DFT results

With r²SCAN, we obtain for ordered Sn$_{0.5}$Ge$_{0.5}$O$_2$(001) surface (P$\bar{4}$2$_1$m, tetragonal) (slab thickness = 18.3 Å) an ionization energy of 6.07 eV. Calculations on a 2D form of ordered BiCl$_{1.5}$I$_{1.5}$ with HSE06@PBE (remark: doubtful) yield an ionization energy of 7.34 eV. Calculations on KLaHf$_2$O$_6$(100) surface (Imm2, orthorhombic) (slab thickness = 5.9 Å) with PBEsol yield an ionization energy of 5.16 eV. Calculations on beta-Si$_3$N$_4$(0001) surface (slab thickness = 7.3 Å) with LDA yield an ionization energy of 6.07 eV.